Computed values

HSE06 run on half-Heusler TiPtSn in F-43m, temperature: 300 finished: κph at 300 K along the most thermally conductive direction, from the BTE at the HSE06 level = 19.94 W/(m K), direction-averaged LTC in the isotopically pure limit at 300 K (phonon BTE at the HSE06 level) = 20.48 W/(m K), proportion of heat-carrying phonon scattering due to 4-phonon interactions at 300 K (Peierls-Boltzmann equation, HSE06 hybrid functional) = 4.0 %, phonon mean free path at 50% cumulative lattice thermal conductivity at 300 K (BTE, HSE06) = 138.8 nm, phonon thermal conductivity along a at 300 K from the BTE with HSE06 force constants = 19.94 W/(m K), lattice thermal conductivity along the b axis at 300 K from the Boltzmann transport equation with HSE06 = 19.94 W/(m K)
HSE06 run on BiInTe in Pnma finished: κph at 300 K along the most thermally conductive direction, from the BTE at the HSE06 level = 3.93 W/(m K)
HSE06 run on SrGaSbO5 in C2/c finished: κph at 300 K along the most thermally conductive direction, from the BTE at the HSE06 level = 8.02 W/(m K)
HSE06 run on CoGa2S4 in I-4, temperature: 300 (remark: without scattering by spins) finished: κph at 300 K along the most thermally conductive direction, from the BTE at the HSE06 level = 21.24 W/(m K), direction-averaged LTC in the isotopically pure limit at 300 K (phonon BTE at the HSE06 level) = 17.85 W/(m K), phonon thermal conductivity along a at 300 K from the BTE with HSE06 force constants = 15.71 W/(m K), lattice thermal conductivity along the b axis at 300 K from the Boltzmann transport equation with HSE06 = 15.71 W/(m K), BTE-predicted c-direction phonon thermal conductivity κph at 300 K in HSE06 = 21.24 W/(m K)
HSE06 run on NaZn₂AlS₄ in I-42m finished: κph at 300 K along the most thermally conductive direction, from the BTE at the HSE06 level = 6.75 W/(m K)
HSE06 run on chalcopyrite CuGaTe₂, temperature: 300 finished: κph at 300 K along the most thermally conductive direction, from the BTE at the HSE06 level = 10.27 W/(m K), direction-averaged LTC in the isotopically pure limit at 300 K (phonon BTE at the HSE06 level) = 10.10 W/(m K), proportion of heat-carrying phonon scattering due to 4-phonon interactions at 300 K (Peierls-Boltzmann equation, HSE06 hybrid functional) = 15.0 %, phonon mean free path at 50% cumulative lattice thermal conductivity at 300 K (BTE, HSE06) = 159.3 nm, phonon thermal conductivity along a at 300 K from the BTE with HSE06 force constants = 9.75 W/(m K), lattice thermal conductivity along the b axis at 300 K from the Boltzmann transport equation with HSE06 = 9.75 W/(m K) [experiment: thermal conductivity 0.064 W/(cm K) (chalcopyrite)]
HSE06 run on wurtzite CdO finished: κph at 300 K along the most thermally conductive direction, from the BTE at the HSE06 level = 24.49 W/(m K)
HSE06 run on beta-Sr₂SiO₄ in P2₁/c finished: κph at 300 K along the most thermally conductive direction, from the BTE at the HSE06 level = 2.06 W/(m K)
HSE06 run on Al₂SiSe in I-42d, temperature: 300 finished: κph at 300 K along the most thermally conductive direction, from the BTE at the HSE06 level = 18.04 W/(m K), direction-averaged LTC in the isotopically pure limit at 300 K (phonon BTE at the HSE06 level) = 18.53 W/(m K), proportion of heat-carrying phonon scattering due to 4-phonon interactions at 300 K (Peierls-Boltzmann equation, HSE06 hybrid functional) = 7.6 %, phonon mean free path at 50% cumulative lattice thermal conductivity at 300 K (BTE, HSE06) = 119.8 nm, phonon thermal conductivity along a at 300 K from the BTE with HSE06 force constants = 18.04 W/(m K), lattice thermal conductivity along the b axis at 300 K from the Boltzmann transport equation with HSE06 = 18.04 W/(m K)
HSE06 run on AgZnGaTe₃ in Cm finished: κph at 300 K along the most thermally conductive direction, from the BTE at the HSE06 level = 3.69 W/(m K)
HSE06 run on Sr3(BO3)P in P63/mmc finished: κph at 300 K along the most thermally conductive direction, from the BTE at the HSE06 level = 2.70 W/(m K)
HSE06 run on Mg2CdZnO4 in Pmn21, temperature: 300 finished: κph at 300 K along the most thermally conductive direction, from the BTE at the HSE06 level = 22.35 W/(m K), direction-averaged LTC in the isotopically pure limit at 300 K (phonon BTE at the HSE06 level) = 18.50 W/(m K), proportion of heat-carrying phonon scattering due to 4-phonon interactions at 300 K (Peierls-Boltzmann equation, HSE06 hybrid functional) = 6.0 %, phonon mean free path at 50% cumulative lattice thermal conductivity at 300 K (BTE, HSE06) = 198.5 nm, phonon thermal conductivity along a at 300 K from the BTE with HSE06 force constants = 22.35 W/(m K), lattice thermal conductivity along the b axis at 300 K from the Boltzmann transport equation with HSE06 = 13.92 W/(m K)
HSE06 run on BiO₂ in C2/c finished: κph at 300 K along the most thermally conductive direction, from the BTE at the HSE06 level = 5.42 W/(m K)
HSE06 run on ordered ZnTe₀.₂₅Se₀.₇₅ in R3m, temperature: 300 finished: κph at 300 K along the most thermally conductive direction, from the BTE at the HSE06 level = 11.97 W/(m K), direction-averaged LTC in the isotopically pure limit at 300 K (phonon BTE at the HSE06 level) = 11.62 W/(m K), proportion of heat-carrying phonon scattering due to 4-phonon interactions at 300 K (Peierls-Boltzmann equation, HSE06 hybrid functional) = 15.0 %, phonon mean free path at 50% cumulative lattice thermal conductivity at 300 K (BTE, HSE06) = 105.8 nm, phonon thermal conductivity along a at 300 K from the BTE with HSE06 force constants = 11.97 W/(m K), lattice thermal conductivity along the b axis at 300 K from the Boltzmann transport equation with HSE06 = 11.97 W/(m K)
HSE06 run on La₃YO₆ in R-3 finished: κph at 300 K along the most thermally conductive direction, from the BTE at the HSE06 level = 7.37 W/(m K)
HSE06 run on CuHg₂InS₄ in I-42m, temperature: 300 finished: κph at 300 K along the most thermally conductive direction, from the BTE at the HSE06 level = 2.10 W/(m K), direction-averaged LTC in the isotopically pure limit at 300 K (phonon BTE at the HSE06 level) = 1.92 W/(m K), proportion of heat-carrying phonon scattering due to 4-phonon interactions at 300 K (Peierls-Boltzmann equation, HSE06 hybrid functional) = 36.9 %, phonon mean free path at 50% cumulative lattice thermal conductivity at 300 K (BTE, HSE06) = 25.0 nm, phonon thermal conductivity along a at 300 K from the BTE with HSE06 force constants = 2.10 W/(m K), lattice thermal conductivity along the b axis at 300 K from the Boltzmann transport equation with HSE06 = 2.10 W/(m K)